r²SCAN+rVV10 predicts that t-phase ZrO2 (space group P42/nmc) with 6.25 cation% C (0 GPa, Zr30C2O64 quasirandom supercell, single configuration) (remark: the tetragonal cell is distorted, and is tetragonal only on average) has an effective coordination number of C of 3.0, a mean bond distance of C to its bonded neighbours of 1.292 Å, an effective coordination number of Zr of 6.4, a mean bond distance of Zr to its bonded neighbours of 2.138 Å, an effective coordination number of O of 3.1 and a mean bond distance of O to its bonded neighbours of 2.059 Å. r²SCAN+rVV10 gives rock salt AlN with Hf on 4.17% of the cation sites and C on 4.17% of the anion sites (stress-free, one quasi-random Al46Hf2C2N46 cell) an effective coordination number of C of 5.9 and a mean bond distance of C to its bonded neighbours of 2.042 Å. r²SCAN+rVV10 gives C-doped monoclinic Hf0.5Zr0.5O2 (P21/c) with 3.12% of cation sites substituted (0 GPa, Zr16Hf15CO64 quasirandom supercell, single configuration) an effective coordination number of C of 3.0, a mean bond distance of C to its bonded neighbours of 1.284 Å, an effective coordination number of Hf of 6.7, a mean bond distance of Hf to its bonded neighbours of 2.126 Å, an effective coordination number of Zr of 6.6 and a mean bond distance of Zr to its bonded neighbours of 2.138 Å. r²SCAN+rVV10 predicts that C-alloyed polar Pca2₁ Hf0.5Zr0.5O2 with C on 6.25% of cation sites (0 GPa, Hf15Zr15C2O64 quasirandom supercell, single configuration) has an effective coordination number of C of 3.0, a mean bond distance of C to its bonded neighbours of 1.289 Å, an effective coordination number of Hf of 6.6, a mean bond distance of Hf to its bonded neighbours of 2.129 Å, an effective coordination number of Zr of 6.6 and a mean bond distance of Zr to its bonded neighbours of 2.138 Å.